Compound	Space group	Case	measured	Theory	Remark	Formation energy [eV atom⁻¹]
Cu10Hg4AlGa	Cmmm, No. 65	-	-	WC	doubtful: it includes the strain energy of another functional's geometry	-0.10
ZrTi2Ir2RhIn3	Amm2, No. 38	-	-	PBEsol	-	-0.56
Sc5IrPt4	P4/mmm	-	-	r²SCAN+SOC	doubtful: it includes the strain energy of another functional's geometry	-1.26
YAlCO	R-3m	-	-	LDA	doubtful: it includes the strain energy of another functional's geometry	-1.81
IrRh2CoAl4	R-3m	-	-	r2SCAN	-	-0.96
YScS3	Cmcm, No. 63	-	-	optPBE-vdW	-	-2.22
YSc2Hf3N6	C2/m, No. 12	-	-	PBEsol	-	-1.99
Al2Se3	Cmc21	-	Al2Se3 (phase not stated): formation enthalpy -1.17 eV/atom (298 K)	HSE06+D3(BJ)	-	-0.97
SrIn2P2	R-3m, No. 166	-	-	r2SCAN	-	-0.78
Ca2Zn3In	Cm, No. 8	-	-	PBEsol	-	-0.34
GeTiSe3	R-3	sheet, 1 layer	-	rVV10	-	-0.55
BaSrZrS2Te2	Cmcm, No. 63	-	-	HSE06	-	-1.87
InGa3Al4Sb4As4	P1	-	-	PBEsol	-	-0.19
Mg7Pd2Ag	P3m1, No. 156	-	-	optPBE-vdW	doubtful: it includes the strain energy of another functional's geometry	-0.33
Zn4Ga5Al2	C2/m, No. 12	-	-	LDA	doubtful: it includes the strain energy of another functional's geometry	0.09
W3Mo2S10	Cm, No. 8	-	-	N12	doubtful: it includes the strain energy of another functional's geometry	-0.85